* ScNiSn2 (#63): DFT (r2SCAN) average volume per atom 19.5 Å3/atom
* Hf4CS5 (#12): DFT (r2SCAN) ε2^inter(0.5 eV) 5.5, ε2^inter(0.75 eV) 1.4, ε2^inter(1 eV) 0.49, ε2^inter(1.25 eV) 0.83, ε2^inter(1.5 eV) 0.99, ε2^inter(2 eV) 9.1
* C6H14Cl2N8Sn (#14): hybrid DFT (HSE06) calculated minimum direct band gap 5.89 eV, calculated Eg (with SOC) 5.82 eV, calculated SOC-corrected minimum direct gap 5.89 eV
* Zr2Se (P4/nmm): DFT (r2SCAN) ε2^inter(0.5 eV) 12, ε2^inter(0.75 eV) 17, ε2^inter(1 eV) 28, ε2^inter(1.25 eV) 25, ε2^inter(1.5 eV) 20, ε2^inter(2 eV) 17
* Sc4AuIn3 (P4/mmm): DFT (r2SCAN) average atomic basin volume of scandium from Bader analysis 13.1 Å^3, average atomic basin volume of gold from Bader analysis 27.8 Å^3, average atomic basin volume of indium from Bader analysis 31.1 Å^3
* Tl2TeSe4 (C2/m): r2SCAN+rVV10 splitting of the top two valence bands 0.49 eV
* Na3GdI2Br4 (#5): r2SCAN+rVV10 absolute value of the spin moment μS at the Gd site (SOC included) 6.95 Bohr magnetons, total spin magnetic moment with spin-orbit coupling 6.98 μB per formula unit
* Sc3PtAg2 (#123): DFT (r2SCAN) lightness in the CIE L*a*b* color space 69, CIELAB a* 9, yellowness (b*) 14, colour coordinate C* (CIELAB) 17